Computed values

crystal; space group; system; theory; remark; surface energy γ [J m-2]
Ir3Zn2Ga; Cmmm; (010) surface, 6.4 Å film; OFR2; doubtful: it includes the strain energy of another functional's geometry; 2.0
iridium germanide (IrGe); Pnma, orthorhombic; (100) surface plane, film thickness 13.9 Å; HSE06; doubtful: it includes the strain energy of another functional's geometry; 2.3
ytterbium nickel phosphide (YbNi2P2); I4/mmm, tetragonal; (100) surface plane, film thickness 5.8 Å; PBEsol; -; 1.7
Ni3Si (trinickel silicide); I4/mmm, tetragonal; (100) surface plane, film thickness 3.5 Å; PBEsol; -; 2.4
intermetallic BaBi3; Pm-3m, cubic; (111) surface plane, film thickness 11.7 Å; HISS; doubtful: it includes the strain energy of another functional's geometry; 0.3
intermetallic Ni2AgAl3; P4/mmm, tetragonal; (110) surface plane, film thickness 10.2 Å; HSE06; doubtful: it includes the strain energy of another functional's geometry; 1.4
magnesium beryllium tin arsenide (MgBeSn2As4); I-4, tetragonal; (100) surface plane, film thickness 11.6 Å; HSE06; -; 0.8
Fe3Pt; R-3m; (0001) surface, 5.2 Å film; HSE06; doubtful: it includes the strain energy of another functional's geometry; 2.1
intermetallic Mg5Zn; R32, rhombohedral; (10-10) surface plane, film thickness 9.2 Å; LDA; doubtful: it includes the strain energy of another functional's geometry; 0.8
yttrium cobalt silicide (YCo2Si2); I4/mmm, tetragonal; (100) surface plane, film thickness 11.5 Å; rev-vdW-DF2; doubtful: it includes the strain energy of another functional's geometry; 2.4
intermetallic YZrBi; P4/nmm, tetragonal; (100) surface plane, film thickness 6.5 Å; PBEsol; -; 1.4
intermetallic AgZn4; I4/mmm, tetragonal; (101) surface plane, film thickness 8.2 Å; PET-OMat-S (machine-learned potential); -; 0.6
Y2CrMoCSi2; Cm, monoclinic; (010) surface plane, film thickness 9.3 Å; vdW-DF2; doubtful: it includes the strain energy of another functional's geometry; 1.9
intermetallic Sr2Pt2Al3; C2/m, monoclinic; (100) surface plane, film thickness 9.7 Å; r2SCAN+SOC; doubtful: it includes the strain energy of another functional's geometry; 1.1
Sc3Ru3BP2; P-62m, hexagonal; (10-10) surface plane, film thickness 16.9 Å; HSE12s; doubtful: it includes the strain energy of another functional's geometry; 2.3
Pt3Ni; I4/mmm; (100) surface, 7.7 Å film; PBEsol; -; 2.3
SrNiIn4; Cmcm; (110) surface, 4.3 Å film; r2SCAN; -; 0.8
intermetallic Hf2Ni4ZnIn; P-3m1, trigonal; (10-10) surface plane, film thickness 7.2 Å; MACE-MPA-0 (machine-learned potential); -; 2.0
YZnNiGe2; I-4m2; (100) surface, 8.0 Å film; BEEF-vdW; doubtful: it includes the strain energy of another functional's geometry; 1.2
CoAsTe; P2_13, cubic; (001) surface plane, film thickness 5.9 Å; r2SCAN+rVV10; -; 1.0
YPdBC; P4/nmm, tetragonal; (100) surface plane, film thickness 5.6 Å; r2SCAN+D3(BJ); -; 2.3
CaYZn4; Immm; (100) surface, 6.6 Å film; HSE06; doubtful: it includes the strain energy of another functional's geometry; 1.1
CsCl-type LaAg; Pm-3m, cubic; (110) surface plane, film thickness 8.0 Å; PBEsol; -; 0.9
FrSnAs; P63mc; (10-10) surface, 7.3 Å film; BEEF-vdW; doubtful: it includes the strain energy of another functional's geometry; 0.4